DFT results

## tetragonal GaAgS2, under biaxial strain of +1.6% in the (100) plane
SG4 results
mean electron mass: 0.14 electron masses

## Rb2SCl4 (space group I4/mmm)
AM05 results
remark: doubtful
hole mass (harmonic mean over directions): 9.181 m_e